According to scalar-relativistic CCSD(T), the isolated neutral Sr–Hg diatomic system (lowest-lying state found, measured from the free-atom dissociation limit) (remark: not checked against measurements) has a V(r = 1.6 Å) of 26.09 eV, a V(r = 1.8 Å) of 13.88 eV, a V(r = 2 Å) of 7.709 eV, a V(r = 2.2 Å) of 4.483 eV, a V(r = 2.4 Å) of 2.490 eV and a V(r = 2.6 Å) of 1.362 eV. According to r²SCAN+rVV10, the band of the antisymmetric deformation of CH3 bonded to Si (4 modes per cell) at the reacting site after the step O-H* + O-SiMe2(NMe2)* → (O)2SiMe2* + HNMe2 (earlier: SiMe2(NMe2)2 binds at O-H and loses NMe2 as HNMe2) on amorphous SiO2 with 4.1 OH/nm² (slab model with a cell area of 1.5 nm²) (remark: such values missed their lab check in r2SCAN+rVV10; one small patch, and a learned potential made the glass; the product may have lower forms) has an intensity-weighted band centre (harmonic) of 1446 cm^-1 and a harmonic band position after H → D exchange of 1042 cm^-1. At the LAK on r²SCAN geometries level, an O atom (neighbours Ga at 1.84 Å (which has 4 O), Zn at 1.89 Å (4 O), Zn at 1.89 Å (4 O); 2.3 Å from the defect) at an O vacancy holding one H (charge -1; as H on metal; the missing O was bonded to 1 In, 1 Ga and 2 Zn; nearest metals Ga at 1.7 Å, Zn at 2.0 Å, Zn at 2.4 Å, In at 3.1 Å and Ga at 3.2 Å) in InGaZnO4 with an amorphous structure (remark: such values missed their lab check; a learned potential made the glass; it may ionize in a larger cell; metals trap two of the electrons, and in HSE06 such forms are almost never as stable as charge +1; the sign means little, as η is near 1) shows a C_Q (e²qQ/h) of ¹⁷O of -3.42 MHz and an EFG asymmetry parameter η of 0.97. At the transition-state theory on optB88-vdW//r²SCAN+rVV10 level, the reaction O-[C6H11]* + Hf(NMe2)4 → O-Hf(NMe2)3* + [C6H11]NMe2 (Hf(NMe2)4 = tetrakis(dimethylamido)hafnium) at a full inhibitor layer of 3-hexyne (bound by hexyne + H* → C6H11*; 2.5 per nm²), less one molecule per cell, on amorphous HfO2 with 6.7 OH/nm² (supercell area 1.19 nm², p_gas = 10 Pa) (remark: not checked against measurements; an unconfirmed saddle; one patch of a glass that a learned potential made; with estimated vibrations) shows a log10 of the first-order rate constant for reaction of the adsorbed species, in s⁻¹, at 250 °C of -3.7.